Computed values

Within TM, Co3Pd2Pt3 (No. 156) is found to have a density of states N(E) averaged over approximately E_F ± 0.2 eV of 1.002 states/eV per atom, a spin polarization around the Fermi energy of -59.75 % and a largest local magnetic moment (spin contribution) of 2.040 μB.
Within MS1, TaS2 (No. 42) is found to have a density of states N(E) averaged over approximately E_F ± 0.2 eV of 0.748 states/eV per atom and a mean Fermi speed of 2.701 10⁵ m/s.
Within vdW-DF2, Ir4AgCu (No. 38) is found to have a density of states N(E) averaged over approximately E_F ± 0.2 eV of 1.245 states/eV per atom.
EuAg2Si2 (No. 139) (biaxially strained by +0.8% in the (110) plane) was studied in r2SCAN, where its density of states N(E) averaged over approximately E_F ± 0.2 eV equals 1.008 states/eV per atom, its spin polarization around the Fermi energy equals 73.82 % and its largest local magnetic moment (spin contribution) equals 6.408 μB.
Within HISS, ScPt5As (No. 123) (same cell size and shape as ScPt5P) is found to have a density of states N(E) averaged over approximately E_F ± 0.2 eV of 0.091 states/eV per atom.
Within WC, MnCo7 (No. 225) (biaxially strained by +1% in the (110) plane) is found to have a density of states N(E) averaged over approximately E_F ± 0.2 eV of 1.468 states/eV per atom, a spin polarization around the Fermi energy of -20.95 % and a largest local magnetic moment (spin contribution) of 2.034 μB.
La4Au3Li (No. 25) (same cell size and shape as La4Au3Zn) was studied in LDA, where its density of states N(E) averaged over approximately E_F ± 0.2 eV equals 0.989 states/eV per atom.
Within rev-vdW-DF2, TaMoN (No. 129) (at 6 GPa) is found to have a density of states N(E) averaged over approximately E_F ± 0.2 eV of 0.265 states/eV per atom.
Within r2SCAN, TiAl3-type Pd3In (I4/mmm) (-3% biaxial strain in the (001) plane) is found to have a density of states N(E) averaged over approximately E_F ± 0.2 eV of 0.486 states/eV per atom, a mean Fermi speed of 5.922 10⁵ m/s, a strain energy of 11.82 meV atom⁻¹ and a ⟨σ_∥⟩ (tension positive) of -3.889 GPa.
Within LAK, RhPd (No. 141) (+3% strain along the [001] axis, no transverse cell relaxation) is found to have a density of states N(E) averaged over approximately E_F ± 0.2 eV of 1.705 states/eV per atom and a mean Fermi speed of 2.966 10⁵ m/s.
Within WC, MnPdN2 (No. 122) (-1.2% [100] uniaxial strain) is found to have a density of states N(E) averaged over approximately E_F ± 0.2 eV of 0.762 states/eV per atom.
Within r2SCAN, Ti4InN2S (P-6m2) (+2.4% biaxial strain in the (11-20) plane) is found to have a density of states N(E) averaged over approximately E_F ± 0.2 eV of 0.542 states/eV per atom, a strain energy of 15.63 meV atom⁻¹ and a ⟨σ_∥⟩ (tension positive) of 7.530 GPa.
ZrVCu2Ga4 (No. 99) (-1.5% [100] uniaxial strain) was studied in HSE12s, where its density of states N(E) averaged over approximately E_F ± 0.2 eV equals 0.412 states/eV per atom.
Within r2SCAN, VCuIn2 (No. 123) is found to have a density of states N(E) averaged over approximately E_F ± 0.2 eV of 0.386 states/eV per atom, a mean Fermi speed of 3.983 10⁵ m/s, a G_VRH of 57.86 GPa, a VRH-averaged elastic modulus E of 148.9 GPa, a C11 of 188.5 GPa and a C12 of 70.43 GPa.
Within PBEsol, UPt2Sn (No. 194) (biaxially strained by +1.6% in the (0001) plane) is found to have a density of states N(E) averaged over approximately E_F ± 0.2 eV of 1.575 states/eV per atom, a spin polarization around the Fermi energy of 40.83 %, a largest local magnetic moment (spin contribution) of 1.137 μB, a strain energy of 4.331 meV atom⁻¹ and a ⟨σ_∥⟩ (tension positive) of 2.170 GPa.
Within rev-vdW-DF2, Ce2GeCl2 (No. 164) (at 4 GPa) is found to have a density of states N(E) averaged over approximately E_F ± 0.2 eV of 2.632 states/eV per atom, a spin polarization around the Fermi energy of 87.98 % and a largest local magnetic moment (spin contribution) of 0.806 μB.
Sr2ZrPd3Sb4 (No. 115) was studied in HSE06, where its density of states N(E) averaged over approximately E_F ± 0.2 eV equals 0.337 states/eV per atom.
Cd4SnSe5 (I4/mmm) (+1.5% uniaxial strain along [110], other dimensions held) was studied in r2SCAN, where its density of states N(E) averaged over approximately E_F ± 0.2 eV equals 0.117 states/eV per atom, its strain energy equals 1.349 meV atom⁻¹ and its longitudinal stress in uniaxial tension (+) or compression (−) equals 1.516 GPa.
Within LAK, Rh3IrAl4 (P4/mmm) (at 5 GPa) is found to have a density of states N(E) averaged over approximately E_F ± 0.2 eV of 0.240 states/eV per atom.
Within HSE06, CdZnSe2 (No. 123) is found to have a density of states N(E) averaged over approximately E_F ± 0.2 eV of 0.172 states/eV per atom and a mean Fermi speed of 3.352 10⁵ m/s.
Within LDA, Fe2NiZnN (P4/mmm) is found to have a density of states N(E) averaged over approximately E_F ± 0.2 eV of 0.977 states/eV per atom, a spin polarization around the Fermi energy of -18.61 % and a largest local magnetic moment (spin contribution) of 1.357 μB.
Within HSE06, Ag3Al5 (Cm) (+2% biaxial strain in the (001) plane, other dimensions held) is found to have a density of states N(E) averaged over approximately E_F ± 0.2 eV of 0.260 states/eV per atom, a strain energy of 8.749 meV atom⁻¹ and a ⟨σ_∥⟩ (tension positive) of 3.863 GPa.
IrCoNi2Al4 (Amm2) was studied in r2SCAN, where its density of states N(E) averaged over approximately E_F ± 0.2 eV equals 0.335 states/eV per atom, its spin polarization around the Fermi energy equals -5.63 % and its largest local magnetic moment (spin contribution) equals 0.947 μB.
BaRhSO6 (No. 149) ([0001]–[11-20] shear strain: +0.75%) was studied in N12, where its density of states N(E) averaged over approximately E_F ± 0.2 eV equals 0.418 states/eV per atom, its spin polarization around the Fermi energy equals -66.60 % and its largest local magnetic moment (spin contribution) equals 0.485 μB.
Within LDA, V2CrC6 (No. 191) (same cell size and shape as V2CrB6) is found to have a density of states N(E) averaged over approximately E_F ± 0.2 eV of 0.893 states/eV per atom and a largest local magnetic moment (spin contribution) of 0.000 μB.
Within r2SCAN, TiSi2 (No. 181) is found to have a density of states N(E) averaged over approximately E_F ± 0.2 eV of 0.381 states/eV per atom, a G_VRH of 128.0 GPa, a VRH-averaged elastic modulus E of 299.3 GPa, a C11 of 337.9 GPa, a C12 of 49.29 GPa and a C13 of 42.14 GPa. Experimentally, TiSi2 (Fddd) has a shear modulus of 115 GPa and a Young's modulus of 260 GPa.
Within r2SCAN, KPrS2 (R-3m) (+1.6% biaxial strain in the (0001) plane) (remark: doubtful: the cells may be in different spin or electronic states, so their differences needn't come from the stated change) is found to have a density of states N(E) averaged over approximately E_F ± 0.2 eV of 1.516 states/eV per atom and a mean Fermi speed of 0.527 10⁵ m/s.
Within LDA, InB4P3Sb2 (No. 160) is found to have a density of states N(E) averaged over approximately E_F ± 0.2 eV of 0.092 states/eV per atom.
Within PBEsol, HfAgZn2 (No. 225) (same cell size and shape as LaAgZn2) is found to have a density of states N(E) averaged over approximately E_F ± 0.2 eV of 0.515 states/eV per atom, a mean Fermi speed of 5.351 10⁵ m/s, a G_VRH of 12.98 GPa, a VRH-averaged elastic modulus E of 34.38 GPa, a C11 of 41.26 GPa and a C12 of 28.42 GPa.
CdSc2Zr (No. 123) was studied in PBEsol, where its density of states N(E) averaged over approximately E_F ± 0.2 eV equals 1.050 states/eV per atom and its mean Fermi speed equals 2.412 10⁵ m/s.
Within PBEsol, SrRh4P3 (No. 123) is found to have a density of states N(E) averaged over approximately E_F ± 0.2 eV of 0.351 states/eV per atom.
Within LDA, Zr2N2Te (No. 194) is found to have a density of states N(E) averaged over approximately E_F ± 0.2 eV of 0.120 states/eV per atom.